Simulation summary

Formula	Symmetry	Theory	Calculated band-gap energy [eV]
HfNbCGe	P-3m1	PBEsol	0.0